Compound	Symmetry	Case	Method	Result
Co9PtNi2	P4/mmm	-	PBE	ΔEf -0.01 eV per atom
orthorhombic AuCuZn2Si2	F222	-	MACE-MPA-0 (machine-learned potential)	atomic volume 15.7 Å^3/atom
trigonal Zr8Al4CN3	P-3m1	-	PET-OMat-S (machine-learned potential)	elastic tensor component C44 90.26 GPa; isotropic Poisson ratio (VRH) 0.230; speed of sound (longitudinal, polycrystalline) 6.525 km s⁻¹; polycrystalline transverse sound velocity 3.865 km s⁻¹; Debye characteristic temperature from elastic data 497.9 K
1T-SnSSe	-	-	optB88-vdW	bulk modulus B 34 GPa
Mo2SeS3	-	sheet, -1.2% uniaxial strain along a shortest lattice vector	HSE06@PBE	calculated E_gap 2.32 eV
orthorhombic HgZn3S2Se2	Amm2	+2% equibiaxial strain in (010)	PBE0@PBE	calculated E_gap 2.35 eV
rock salt zirconium nitride	Fm-3m	-	PBEsol+SOC	N(E) within ~0.2 eV of EF 0.335 states/eV per atom; ⟨vF⟩ 10.06 10⁵ m/s
tetragonal ordered MgS0.25Te0.75	P-4m2	-0.75% equibiaxial strain in (001)	optB88-vdW	lowest ω_opt(Γ) (< 0 if imaginary) 52.92 cm^-1